When HfZr2TiO8 [Cm] (at 8 GPa) is calculated with GGA-PBE, the longest Hf–neighbour distance in the first coordination sphere is 2.106 angstrom and the ΔV/V0 is -4.205 %. When Mn2Sb2Te5 [#164] (+3% shear strain between [1-100] and [0001]) is calculated with rev-vdW-DF2, the density of states N(E) averaged over approximately EF ± 0.2 eV is 0.282 states/eV per atom, the near-EF spin polarization is 12.58 %, the highest spin magnetic moment among all atomic sites is 4.125 Bohr magnetons, the E_strained − E_unstrained is 2.120 meV atom⁻¹ and the shear stress τ is 0.807 GPa. When TiHfSrBaO6 [#8] (+1% uniaxial strain along [001]) is calculated with GGA-PBE, the computed bandgap energy is 2.46 eV. We ran GGA-PBE on ilmenite-type ZnGeO3 (+2% uniaxial strain along [1-100], other dimensions held) (remark: doubtful) and found that its harmonic average of the effective mass of holes over crystal directions is 2.843 m_e.